Calculated properties

Calculations on the complex formed by a boron-on-aluminum substitution and a scandium-on-aluminum substitution in wurtzite AlN (space group #186) (charge -1, spin 1/2, about C1 symmetry, nucleus: Al with 4 N at 1.82 to 1.90 Å, 3.25 Å from the atom with the most spin) with HSE yield an e²qQ/h of ²⁷Al of -4.54 MHz, a η<sub>Q</sub> of 0.57, a Voronoi spin population of the atom of 0.012 electrons, an integrated s spin density inside the atomic PAW sphere of 0.006 electrons, a spin-up minus spin-down p occupation in the atom's PAW sphere of 0.005 electrons and a d contribution to the site's PAW-sphere spin magnetisation of 0.001 electrons.
With RPBE on r²SCAN+rVV10 geometries, we obtain for a short-circuited Rh(111)/ZrO<sub>2</sub>(001)/Rh(111) capacitor with a polar Pca2_1 film (8 cation planes thick, fcc Rh strained to fit the film, abrupt single-domain model, polarization counted from cubic fluorite) (remark: the same calculation in HSE06 missed its lab check) a hole SBH at the interface on the head side of the polarization vector of 1.60 eV.
With HSE, we obtain for the complex formed by a carbon-on-oxygen substitution and a strontium-on-zirconium substitution in baddeleyite (ZrO<sub>2</sub>) (charge +1, spin 1/2, on the O site with 3 Zr at a mean 2.09 Å, about C1 symmetry, nucleus: O with 1 C at 1.35 Å, 2 Zr at 2.12 to 2.66 Å and 1 Sr at 2.34 Å, 1.35 Å from the atom with the most spin) (remark: this charge is never the stable one) a ¹⁷O HFC principal value A<sub>ii</sub> (lowest in magnitude) of 4.48 MHz, a ¹⁷O principal hyperfine coupling constant (middle by magnitude) of 5.14 MHz, a ¹⁷O A-tensor eigenvalue of largest magnitude of -49.9 MHz and a core-polarization contribution to the ¹⁷O isotropic hyperfine coupling constant of 13.8 MHz.
With r²SCAN+rVV10, we obtain for an O atom (bonded to O and 2 Hf of the surface) of adsorbed atomic O on fluorinated m-HfO<sub>2</sub>(001) with 7.6 bridging F/nm² (coverage 0.95 per nm²) (remark: one of several forms of this termination; the surface is metastable, as it has a lower form) an O–O bond length to the surface of 1.49 Å, a shortest O–Hf bond length to the surface of 2.07 Å, a longest adsorbate–surface O–Hf bond of 2.24 Å and a height along the surface normal, measured from the adsorbate-free slab's topmost heavy atom of -0.2 Å.
Calculations on Ca on Ga's site next to a vacancy of O in β-Ga2O3 (space group C2/m) (charge 0, spin 1/2, on the O site with 3 Ga at a mean 1.91 Å and the Ga site with 6 O at a mean 2.00 Å, about C1 symmetry, nucleus: O with 3 Ga at 1.85 to 1.97 Å, 1.85 Å from the atom with the most spin) with r²SCAN on HSE06 geometries (remark: this charge is never the stable one) yield a C<sub>Q</sub>(¹⁷O) of 6.40 MHz and a Voronoi spin population of the atom of 0.070 electrons.
Calculations on B on C's site next to B on C's site in 3C-SiC (space group F-43m) (3C polytype, charge -1, spin 1/2, about C2v symmetry, nucleus: Si with 4 C at 1.88 to 1.89 Å, 4.79 Å from the atom with the most spin, mean of 2 alike) with HSE (remark: the isotropic part lacks core polarization) yield a Fermi-contact hyperfine coupling a for silicon-29 of -4.17 MHz and an axial component b of the ²⁹Si hyperfine tensor (A∥ = a + 2b) of -1.53 MHz.
With DD-PBE0 on HSE06 geometries, we obtain for the complex formed by a fluorine-on-oxygen substitution and a scandium-on-hafnium substitution in ordered Hf<sub>0.5</sub>Zr<sub>0.5</sub>O<sub>2</sub> (space group #7) (polar orthorhombic phase, Hf and Zr in alternate (001) planes, charge -1, spin 1/2, on the O site with 2 Hf and 1 Zr at a mean 2.11 Å, about C1 symmetry, nucleus: O with 2 Hf at 2.03 to 2.16 Å and 1 Zr at 2.12 Å, 3.51 Å from the atom with the most spin) an isotropic hyperfine interaction with the oxygen-17 nucleus of -22.1 MHz, an anisotropic ¹⁷O hyperfine coupling constant b (A∥ = a + 2b) of -3.38 MHz, a C<sub>Q</sub>(¹⁷O) of 1.70 MHz and a Voronoi spin population of the atom of 0.052 electrons.
With r²SCAN, we obtain for Cl interstitial in 4:1:1 (In:Ga:Zn) amorphous In-Ga-Zn oxide (at a site where it rests at charge -1 as a chloride ion, with Cl bonded to Zn at 2.33 Å, Zn at 2.52 Å, In at 2.64 Å, Fermi level at the conduction band minimum, against ½Cl2) (remark: a learned potential made the glass; not checked against measurements; one site in one model; includes a lasting rearrangement of the glass) a formation energy at charge -1 of -0.92 eV.
With PBEsol with a finer k-mesh on r²SCAN+rVV10 geometries, we obtain for a shorted capacitor of polar (Pca21) HfO2 (001) between W(110) electrodes (10 cation planes thick, bcc W strained to fit the film, abrupt single-domain model, polarization counted from cubic fluorite) (remark: the same calculation in r2SCAN+rVV10 missed its lab check; includes any change in the interface's bonding) an electron barrier change ΔΦ<sub>n</sub> upon polarization switching (away from the electrode minus toward it) of -0.45 eV.
With r²SCAN, we obtain for Li on Mg's site next to interstitial H in MgO (space group Fm-3m) (charge 0, atom: Mg with 1 H at 1.99 Å and 6 O at 1.99 to 2.24 Å, 2.0 Å from the defect) a ground-state partial charge on magnesium from Bader analysis of 1.66 e and a defect-induced change in the Bader charge on magnesium of -0.01 e.
With PBEsol on HSE06 geometries, we obtain for interstitial H (charge -1; 7.4 Å into the Si from the Si/SiO2 interface at the channel's lower face; nearest its centre are H at 0.0 Å, Si at 1.7 Å and Si at 2.4 Å) in a stack of film of ZrO<sub>2</sub> on SiO<sub>2</sub>-covered Si(001) (remark: atoms' shifts narrowly missed their lab check; one small model of the interface) an average initial-state Si 2p BE shift due to the defect for 2 atoms 2.9 Å from its center of -0.22 eV, a change in Si 2p binding energy on introducing the defect (initial-state model, single atom, lower in value of 2 kinds of site 4.3 Å from the defect centre) of -0.49 eV, an initial-state Si 2p BE shift due to the defect for the atom with the higher of 2 distinct values 4.3 Å from its center of -0.22 eV, a change in Si 2p binding energy on introducing the defect (initial-state model, single atom, lower in value of 2 kinds of site 4.4 Å from the defect centre) of -0.23 eV, an initial-state ΔBE(Si 2p) due to the defect (avg. of 2 atoms, higher ΔBE of 2 site types 4.4 Å from defect center) of -0.17 eV and a defect-induced initial-state ΔE<sub>B</sub>(Si 2p) for one atom at a distance of 4.5 Å from the defect center of -0.19 eV.
With ωB97X-D3(BJ), we obtain for the ligand redistribution TaHI<sub>4</sub>(g) + BH<sub>3</sub>(g) → TaH<sub>2</sub>I<sub>3</sub>(g) + BH<sub>2</sub>I(g) a ΔS<sub>rxn</sub> at 298 K and 1 bar of 24.5 J/(mol K) and a zero-point vibrational energy contribution to the heat of reaction of 1.4 kJ mol⁻¹.
Calculations on the band of the O-H stretch of weakly hydrogen-bonded OH bonded to two Al (one mode per cell) at the reacting site after the step O-H* + MoOCl4 → O-MoOCl3* + HCl on hydroxyl-covered (0001) face of alpha-Al<sub>2</sub>O<sub>3</sub> with 15.3 bridged OH groups/nm² (1.4 nm² cell) with rev-vdW-DF2 (remark: not checked against measurements; the product may have lower forms) yield an IR intensity per cell with the field normal to the surface of 10 km/mol.
Calculations on Cu on Zn's site next to S on O's site in wurtzite ZnO (space group P63mc) (charge +2, spin 1/2, about C1 symmetry, nucleus: O with 4 Zn at 1.97 to 2.00 Å, 2.87 Å from the atom with the most spin) with HSE yield a ¹⁷O HFC principal value A<sub>ii</sub> (lowest in magnitude) of -0.36 MHz, a ¹⁷O principal hyperfine coupling constant (middle by magnitude) of -0.39 MHz, a ¹⁷O A-tensor eigenvalue of largest magnitude of -5.18 MHz and a core-polarization contribution to the ¹⁷O isotropic hyperfine coupling constant of 1.10 MHz.
Calculations on an O atom (bonded to 2 Si at 1.59 to 1.66 Å with an angle of 132°; 3.4 Å from the defect's centre; 1.3 Å into the amorphous SiO2 from the interface) at a Ge dangling bond (backed by three Si) (charge -1; 0.4 Å into the Si0.75Ge0.25 from the interface) in a stack of SiO2 on relaxed Si0.75Ge0.25(001) with r²SCAN ΔSCF on HSE06 geometries (remark: atoms' shifts narrowly missed their lab check; one small model of the interface; the alloy is an ordered stand-in) yield an O 1s binding energy shift relative to the average inside the defect-free amorphous SiO<sub>2</sub> of -1.64 eV.
Calculations on the aqueous cleavage of the Ge-H bond of GeH2(GeH3)-H (a cluster model of germanium) by F⁻ with NH4⁺ (3 further explicit waters, etchant at 1 mol/L, its parts already together, direct path with no adduct) with r²SCAN-D4/SMD//B3LYP-D4 (remark: this method missed its lab check) yield a free energy of the pre-reaction complex with respect to the isolated reactants at 25 °C of 29.0 kJ mol⁻¹, a free energy barrier measured from the isolated reactants at 25 °C for forming Ge–F and breaking Ge–H with H transfer of 132.2 kJ mol⁻¹ and a ΔG<sub>PC</sub> relative to isolated reactants (T = 25 °C) of 43.7 kJ mol⁻¹.
Calculations on an In atom (neighbours O at 2.05, 2.10, 2.18, 2.25 and 2.30 Å; nearest metal Ga at 3.29 Å; 3.49 Å from the defect) at an O vacancy (charge +2; the missing O was bonded to 3 Ga; nearest metals Ga at 2.2 Å, Ga at 2.2 Å, Ga at 2.8 Å, Ga at 2.9 Å and Ga at 3.5 Å) in amorphous indium-gallium oxide (1:1 In:Ga) with HSE06 on r²SCAN geometries (remark: such values missed their lab check, which had only other elements; a learned potential made the glass) yield a ¹¹⁵In NQCC (C_Q) of 161 MHz and an asymmetry parameter η of the electric field gradient tensor of 0.37.
Calculations on an O atom (bonded to 4 In; 2.30 Å from the defect) at an O vacancy holding one H (charge +1; as H on metal; the missing O was bonded to 4 In; nearest metals In at 1.9 Å, In at 2.2 Å, In at 2.2 Å, In at 2.7 Å and In at 3.4 Å) in In<sub>2</sub>O<sub>3</sub> in the amorphous state with HSE06 on r²SCAN geometries (remark: such values missed their lab check; a learned potential made the glass) yield a C_Q(¹⁷O) of 2.21 MHz.
Calculations on the reaction 1/2 I2(g) → I(surface) on germanium (100) surface, initially bare with p(2×2) buckled dimers, with 9.4 × 10¹⁴ I atoms/cm² adsorbed (1.28 nm² cell) with r²SCAN+rVV10 (remark: this method missed its lab check on metals; a rebuilt layer, which a real surface needn't reach) yield a coverage-averaged reaction energy, 0 → this coverage of -1.15 eV and an average reaction energy from 7.8 per nm² to this coverage of -0.48 eV.
With rev-vdW-DF2 on r²SCAN+rVV10 geometries, we obtain for the reaction Al-O + NH3 → Al-NH2 + H-O of one molecule with one Al-O bond in LaAlO<sub>3</sub> in the amorphous state (at one 1.81 Å bond picked as typical, with the attacked Al bonded to 4 O, and the leaving O to 2 Al and 2 La at angles of 94°, 97° and 158° to the bond) (remark: barely checked against measurements; a learned potential made the glass; other bonds change too; probably about 0.2 eV too low, to judge by coupled cluster on molecules; the search is unsure in glasses with a metal; includes the molecule's move from another atom, where it may react more easily; the attacked bond doesn't fully break) an E<sub>a</sub> (from the molecule's lowest state next to the bond) of 1.61 eV.
Calculations on the reaction Ti(N(CH3)2)4* → Ti(CH3NCH2)(N(CH3)2)3* + H* on Si-terminated C54-TiSi2(111) precovered with 7.7 CH3 per nm² (1.82 nm² cell) with harmonic transition-state theory on rev-vdW-DF2 (remark: this method missed its lab check on clean surfaces' barriers; the surface itself rearranges; may be too fast, as any rise to the separated fragments isn't counted) yield a base-10 logarithm of the forward reaction rate constant in s⁻¹ at 200 °C of -5.5, a base-10 logarithm of the forward reaction rate constant in s⁻¹ at 300 °C of -2.5, a base-10 logarithm of the forward reaction rate constant in s⁻¹ at 400 °C of -0.4 and a log10 of the reactive sticking coefficient at 300 °C, neglecting site blocking by the layer of -16.6.
Calculations on an In atom (bonded to 6 O; 2.21 Å from the defect) at an O vacancy with one H 4.0 Å away (charge +1; as H on metal; the missing O was bonded to 1 In and 2 Zn; the metals nearest to the vacant site are Zn at 1.8 Å, In at 2.2 Å, Zn at 2.3 Å, In at 2.8 Å and Ga at 3.1 Å) in amorphous InGaZnO4 (cooled at 270 K/ps) with LAK on r²SCAN geometries (remark: such values missed their lab check, which had only other elements; a learned potential made the glass; includes a lasting rearrangement of the glass; the sign means little, as η is near 1) yield a ¹¹⁵In NQCC (C_Q) of -208 MHz.
With rev-vdW-DF2 on r²SCAN+rVV10 geometries, we obtain for Ca adatom on a free-standing 1T-PtSe<sub>2</sub> monolayer with a nearest-neighbour Se divacancy across the layer, one vacancy in the top and one in the bottom face (remark: not checked against measurements; leaving the opening costs more) an energy barrier for passing through the monolayer from the landing site of 1.35 eV.
Calculations on Cs/h-BN free-standing monolayer with a pentagon-heptagon grain boundary, tilt angle 21.8°, homoelemental N-N bonds (one Cs atom) with RPBE on r²SCAN+rVV10 geometries (remark: not checked against measurements) yield a permeation barrier across the sheet, referenced to the lowest-energy site of 9.02 eV.